r²SCAN gives an O atom (bonded to 1 In, 1 Ga and 1 Zn; 3.74 Å from the defect) at an O vacancy (charge 0; the missing O was bonded to 1 In and 2 Ga; nearest metals Ga at 1.5 Å, Ga at 1.8 Å, In at 2.9 Å, In at 2.9 Å and Zn at 3.2 Å) in amorphous In-Ga-Zn oxide (In:Ga:Zn = 1:2:1) (remark: such values missed their lab check; a learned potential made the glass) a ¹⁷O quadrupolar coupling constant C_Q of 4.85 MHz and a quadrupolar asymmetry parameter η_Q of 0.39.
r²SCAN gives an O atom (bonded to 2 Ga and 1 Zn; 3.20 Å from the defect) at an O vacancy with one H 2.0 Å away (charge -1; as H on metal; the missing O was bonded to 2 Ga and 2 Zn; the metals nearest to the vacant site are Ga at 1.5 Å, Zn at 1.6 Å, Ga at 2.0 Å, Zn at 2.7 Å and Zn at 2.8 Å) in amorphous ternary oxide containing gallium and zinc in a mole ratio of 2 to 1 (remark: such values missed their lab check; a learned potential made the glass; metals trap two of the electrons) a ¹⁷O quadrupolar coupling constant C_Q of 5.36 MHz and a quadrupolar asymmetry parameter η_Q of 0.30.
HSE06 on r2SCAN geometries gives an O atom (bonded to 3 In and 1 Ga; 3.55 Å from the defect) at interstitial H (charge +1; as a hydroxyl; nearest metals Ga at 2.3 Å, In at 2.6 Å, In at 2.8 Å, Ga at 3.1 Å and In at 3.2 Å) in amorphous In-Ga-Zn oxide (In:Ga:Zn = 2:1:1) (remark: such values missed their lab check; a learned potential made the glass; includes a lasting rearrangement of the glass) a ¹⁷O quadrupolar coupling constant C_Q of 2.62 MHz.
r²SCAN gives an O atom (bonded to 4 In; 3.82 Å from the defect) at interstitial H (charge +1; as a hydroxyl; nearest metals Zn at 2.4 Å, In at 2.6 Å, In at 2.7 Å, In at 2.7 Å and Zn at 3.0 Å) in amorphous ternary oxide containing indium and zinc in a mole ratio of 2 to 1 (remark: such values missed their lab check; a learned potential made the glass; includes a lasting rearrangement of the glass; the sign means little, as η is near 1) a ¹⁷O quadrupolar coupling constant C_Q of -1.46 MHz and a quadrupolar asymmetry parameter η_Q of 0.99.
r²SCAN predicts that an O atom (bonded to 5 In; 2.35 Å from the defect) at an O vacancy holding one H (charge +1; as H on metal; the missing O was bonded to 3 In; nearest metals In at 2.1 Å, In at 2.2 Å, In at 2.3 Å, In at 3.1 Å and In at 3.2 Å) in amorphous In₂O₃ (a-In₂O₃) (remark: such values missed their lab check; a learned potential made the glass) has a ¹⁷O quadrupolar coupling constant C_Q of -3.18 MHz and a quadrupolar asymmetry parameter η_Q of 0.26.
r²SCAN predicts that an O atom (bonded to 2 Ga and 1 Zn; 3.20 Å from the defect) at an O vacancy holding one H (charge +1; as H on metal; the missing O was bonded to 2 Ga and 1 Zn; nearest metals Ga at 1.6 Å, Ga at 2.0 Å, Zn at 2.5 Å, Zn at 3.1 Å and Zn at 3.3 Å) in amorphous ternary oxide containing gallium and zinc in a mole ratio of 1 to 1 (remark: such values missed their lab check; a learned potential made the glass) has a ¹⁷O quadrupolar coupling constant C_Q of -3.20 MHz and a quadrupolar asymmetry parameter η_Q of 0.77.
r²SCAN predicts that an O atom (bonded to 2 In and 1 Ga at 1.84 to 2.29 Å) in amorphous ternary oxide containing indium and gallium in a mole ratio of 1 to 1 (defect-free, quenched sample 5) (remark: such values missed their lab check; a learned potential made the glass) has a ¹⁷O quadrupolar coupling constant C_Q of 4.96 MHz and a quadrupolar asymmetry parameter η_Q of 0.14.
r²SCAN gives an O atom (bonded to 3 In and 1 Zn at 2.04 to 2.23 Å) in amorphous In-Ga-Zn oxide (In:Ga:Zn = 3:2:1) (defect-free, quenched sample 6) (remark: such values missed their lab check; a learned potential made the glass) a ¹⁷O quadrupolar coupling constant C_Q of -2.14 MHz and a quadrupolar asymmetry parameter η_Q of 0.38.
LAK on r2SCAN geometries predicts that an O atom (bonded to 3 In and 1 Zn; 3.29 Å from the defect) at interstitial H (charge +1; as a hydroxyl; nearest metals Zn at 2.5 Å, Zn at 2.5 Å, In at 2.6 Å, Zn at 2.9 Å and Zn at 2.9 Å) in amorphous ternary oxide containing indium and zinc in a mole ratio of 1 to 1 (remark: such values missed their lab check; a learned potential made the glass) has a ¹⁷O quadrupolar coupling constant C_Q of 1.96 MHz.
LAK on r2SCAN geometries gives an O atom (bonded to 1 In, 1 Ga and 1 Zn; 2.80 Å from the defect) at interstitial H (charge -1; as H on metal; nearest metals In at 1.9 Å, In at 2.1 Å, Ga at 2.8 Å, In at 3.0 Å and Ga at 3.0 Å) in amorphous In-Ga-Zn oxide (In:Ga:Zn = 1:4:1) (remark: such values missed their lab check; a learned potential made the glass; usually not the lowest form at this charge) a ¹⁷O quadrupolar coupling constant C_Q of 4.51 MHz.
LAK on r2SCAN geometries gives an O atom (bonded to 3 In and 1 Zn; 3.69 Å from the defect) at an O vacancy (charge 0; the missing O was bonded to 4 In; nearest metals In at 1.8 Å, In at 1.9 Å, In at 1.9 Å, In at 3.6 Å and In at 3.7 Å) in amorphous In-Ga-Zn oxide (In:Ga:Zn = 5:1:3) (remark: such values missed their lab check; a learned potential made the glass) a ¹⁷O quadrupolar coupling constant C_Q of 0.93 MHz.
LAK on r2SCAN geometries gives an O atom (bonded to 1 Ga and 3 Zn; 2.68 Å from the defect) at interstitial H (charge -1; as H on metal; nearest metals Zn at 1.7 Å, Ga at 1.8 Å, Zn at 2.2 Å, Zn at 3.0 Å and Zn at 3.1 Å) in amorphous ternary oxide containing gallium and zinc in a mole ratio of 1 to 5 (remark: such values missed their lab check; a learned potential made the glass; usually not the lowest form at this charge) a ¹⁷O quadrupolar coupling constant C_Q of 2.50 MHz.
HSE06 on r2SCAN geometries gives an O atom (neighbours Ga at 1.93 Å (which has 4 O), Zn at 2.02 Å (4 O), Zn at 2.02 Å (4 O), In at 2.11 Å (4 O); 3.98 Å from the defect) at an O vacancy (charge 0; the missing O was bonded to 1 In, 2 Ga and 1 Zn; nearest metals In at 1.6 Å, Ga at 2.0 Å, Zn at 2.1 Å, Ga at 2.2 Å and Zn at 3.6 Å) in a-In–Ga–Zn–O with cation ratio In:Ga:Zn = 1:3:2 (remark: such values missed their lab check; a learned potential made the glass) a ¹⁷O quadrupolar coupling constant C_Q of -1.88 MHz and a quadrupolar asymmetry parameter η_Q of 0.45.
r²SCAN predicts that an O atom (bonded to 2 In and 1 Ga at 1.83 to 2.15 Å) in amorphous In-Ga-Zn oxide (In:Ga:Zn = 2:1:3) (defect-free, quenched sample 5) (remark: such values missed their lab check; a learned potential made the glass) has a ¹⁷O quadrupolar coupling constant C_Q of 3.29 MHz and a quadrupolar asymmetry parameter η_Q of 0.74.
r²SCAN gives an O atom (bonded to 1 In and 2 Zn; 2.98 Å from the defect) at interstitial H (charge -1; as H on metal; nearest metals In at 1.8 Å, Zn at 1.9 Å, Ga at 2.7 Å, Zn at 2.8 Å and In at 3.6 Å) in amorphous In-Ga-Zn oxide (In:Ga:Zn = 2:1:2) (remark: such values missed their lab check; a learned potential made the glass; usually not the lowest form at this charge; includes a lasting rearrangement of the glass) a ¹⁷O quadrupolar coupling constant C_Q of 5.46 MHz and a quadrupolar asymmetry parameter η_Q of 0.47.
r²SCAN gives an O atom (bonded to 3 In; 2.86 Å from the defect) at an O vacancy holding one H (charge +1; as H on metal; the missing O was bonded to 2 In, 1 Ga and 1 Zn; nearest metals Ga at 2.1 Å, In at 2.2 Å, Zn at 2.3 Å, In at 2.9 Å and Ga at 3.5 Å) in a-In–Ga–Zn–O with cation ratio In:Ga:Zn = 2:3:1 (remark: such values missed their lab check; a learned potential made the glass) a ¹⁷O quadrupolar coupling constant C_Q of 4.94 MHz and a quadrupolar asymmetry parameter η_Q of 0.49.
LAK on r2SCAN geometries gives an O atom (bonded to 2 Ga and 1 Zn; 3.61 Å from the defect) at an O vacancy (charge +2; the missing O was bonded to 1 In and 2 Ga; nearest metals Ga at 1.8 Å, In at 2.4 Å, Ga at 2.7 Å, Ga at 3.2 Å and In at 3.6 Å) in a-In–Ga–Zn–O with cation ratio In:Ga:Zn = 1:1:2 (remark: such values missed their lab check; a learned potential made the glass) a ¹⁷O quadrupolar coupling constant C_Q of 5.34 MHz.
HSE06 on r2SCAN geometries gives an O atom (bonded to 2 In and 1 Zn; 3.28 Å from the defect) at two interstitial H from a split H2 (charge 0; as one H on metal and a hydroxyl; the metals nearest to either H are Zn at 1.7 Å, Zn at 1.7 Å, Zn at 2.3 Å, Zn at 2.4 Å and Zn at 2.6 Å) in amorphous ternary oxide containing indium and zinc in a mole ratio of 1 to 5 (remark: such values missed their lab check; a learned potential made the glass) a ¹⁷O quadrupolar coupling constant C_Q of 4.91 MHz.
LAK on r2SCAN geometries gives an O atom (bonded to 1 In and 2 Zn; to 1 Ga and 2 Zn without the defect; 2.16 Å from the defect) at an O vacancy holding one H (charge -1; as H on metal; the missing O was bonded to 1 Ga and 3 Zn; nearest metals Ga at 1.8 Å, Zn at 2.0 Å, Zn at 2.0 Å, Zn at 2.6 Å and In at 3.3 Å) in amorphous In-Ga-Zn oxide (In:Ga:Zn = 1:3:6) (remark: such values missed their lab check; a learned potential made the glass; it may ionize in a larger cell; metals trap two of the electrons, and in HSE06 such forms are almost never as stable as charge +1) a ¹⁷O quadrupolar coupling constant C_Q of 3.64 MHz.
HSE06 on r2SCAN geometries predicts that an O atom (bonded to 3 In and 1 Zn; 3.53 Å from the defect) at interstitial H (charge +1; as a hydroxyl; nearest metals Zn at 2.4 Å, Zn at 2.4 Å, Zn at 2.7 Å, In at 2.8 Å and Ga at 2.9 Å) in low-density non-crystalline InGaZnO₄ (mass density 5.24 g/cm³) (remark: such values missed their lab check; a learned potential made the glass; includes a lasting rearrangement of the glass) has a ¹⁷O quadrupolar coupling constant C_Q of -3.08 MHz.
HSE06 on r2SCAN geometries gives an O atom (bonded to 3 In and 1 Zn; 2.79 Å from the defect) at interstitial H (charge -1; as a hydroxyl; nearest metals Zn at 2.5 Å, In at 2.7 Å, In at 2.9 Å, In at 2.9 Å and In at 3.1 Å) in amorphous In-Zn oxide (In:Zn = 5:1) (remark: such values missed their lab check; a learned potential made the glass; it may ionize in a larger cell; metals trap two of the electrons, and in HSE06 such forms are almost never as stable as charge +1; includes a lasting rearrangement of the glass) a ¹⁷O quadrupolar coupling constant C_Q of 3.27 MHz.
r²SCAN gives an O atom (bonded to 3 In and 1 Zn; 2.70 Å from the defect) at an O vacancy with one H 2.5 Å away (charge -1; as H on metal; the missing O was bonded to 2 In and 2 Zn; the metals nearest to the vacant site are In at 1.6 Å, In at 1.9 Å, In at 2.5 Å, Zn at 2.5 Å and Zn at 2.8 Å) in a-In–Ga–Zn–O with cation ratio In:Ga:Zn = 5:1:6 (remark: such values missed their lab check; a learned potential made the glass; it may ionize in a larger cell; metals trap two of the electrons, and in HSE06 such forms are almost never as stable as charge +1; includes a lasting rearrangement of the glass) a ¹⁷O quadrupolar coupling constant C_Q of 3.26 MHz and a quadrupolar asymmetry parameter η_Q of 0.14.
r²SCAN predicts that an O atom (bonded to 2 In and 2 Ga; 2.78 Å from the defect) at an O vacancy with one H 4.0 Å away (charge -1; as H on metal; the missing O was bonded to 4 In; the metals nearest to the vacant site are In at 1.7 Å, In at 1.9 Å, In at 2.0 Å, Zn at 3.7 Å and Ga at 3.8 Å) in a-In–Ga–Zn–O with cation ratio In:Ga:Zn = 4:1:1 (remark: such values missed their lab check; a learned potential made the glass; metals trap two of the electrons, and in HSE06 such forms are almost never as stable as charge +1) has a ¹⁷O quadrupolar coupling constant C_Q of 4.20 MHz and a quadrupolar asymmetry parameter η_Q of 0.64.
HSE06 on r2SCAN geometries gives an O atom (bonded to 1 In and 2 Zn; 2.65 Å from the defect) at an O vacancy holding one H (charge -1; as H on metal; the missing O was bonded to 3 In and 1 Zn; nearest metals In at 2.0 Å, Zn at 2.2 Å, In at 2.3 Å, In at 2.3 Å and Ga at 3.0 Å) in amorphous In-Ga-Zn oxide (In:Ga:Zn = 3:1:1) (remark: such values missed their lab check; a learned potential made the glass; it may ionize in a larger cell; metals trap two of the electrons, and in HSE06 such forms are almost never as stable as charge +1; includes a lasting rearrangement of the glass) a ¹⁷O quadrupolar coupling constant C_Q of 4.33 MHz.